Simulation summary

## PrNi2Si2 (I4/mmm), (1 0 3) surface
r²SCAN results
r2SCAN molecular adsorption energy of NH3: -0.84 eV

## Tm3Cu4Ge4 (Immm), (1 2 1) surface
r²SCAN results
r2SCAN molecular adsorption energy of NH3: -1.27 eV

## LaCuAsP (P4/nmm), (102) surface
r²SCAN results
r2SCAN molecular adsorption energy of NH3: -0.85 eV

## HfCu2Si2 (I4/mmm), (1 0 3) surface
r²SCAN results
r2SCAN molecular adsorption energy of NH3: -1.21 eV